When PtSr₈Si₂O₁₄ (C2) is calculated with r2SCAN meta-GGA, the ΔEf is -2.94 eV atom⁻¹.

When a (001)-oriented surface of Ir₂MgPr₂ (Immm) is calculated with r2SCAN meta-GGA, the molecular CO₂ adsorption energy (DFT, r2SCAN) is -2.82 eV.

When CdC₆O₄N₂H₂ (P2₁/c) is calculated with r²SCAN+rVV10, the magnetic moment is 0.00 μB per atom.

When Cu3Al (phase not stated) is measured, the formation enthalpy is -16.8 kcal/mol, or -0.182 eV/atom (298 K). When Cu3Al (P4/nmm) is calculated with r2SCAN meta-GGA, the ΔEf is -0.04 eV atom⁻¹.

When the point defect Beᵢ in bismutocolumbite (bismuth orthoniobate) is calculated with the study of a defect (r²SCAN, against HSE06's band edges), the defect formation energy at mid-gap under the most favorable growth conditions is 0.01 eV and the formation energy of the interstitial with the Fermi level at midgap, referenced to the pure element is -3.47 eV.

We ran r2SCAN meta-GGA on a (112̄0)-oriented surface of Cu₁₇Y₂ (R3̄m) and found that its surface energy is 1.50 J/m2.

When a (110)-oriented surface of Heusler GaFeCo₂ (slab: large) is calculated with the study of adsorption in BEEF-vdW (on RPBE's structures), the σ_BEEF-vdW(ΔE_ads(H)) is 0.08 eV, the σ_BEEF-vdW(ΔE_ads(Cl)) is 0.13 eV and the BEEF-vdW ensemble uncertainty in the adsorption energy difference between H and Cl is 0.14 eV.

When Sr5Bi2O2 (Ima2) is calculated with r2SCAN meta-GGA, the ΔEf is -1.93 eV atom⁻¹.

We ran r2SCAN meta-GGA on the (221) surface of Sc3In5 (Cmmm) and found that its molecular NH₃ adsorption energy (DFT, r2SCAN) is -1.09 eV.

We ran r2SCAN meta-GGA on a (101̄3)-oriented surface of GdCa₂O₃ (P3̄m1) and found that its surface energy is 0.86 J/m2.

When MoZrO₄ (I4₁/amd) is calculated with r²SCAN+U+rVV10, the magnetic moment is 0.33 μB per atom.

We ran r2SCAN meta-GGA on a (101̄1)-oriented surface of PtSi₆₄ (R3̄m) and found that its surface energy is 1.45 J/m2.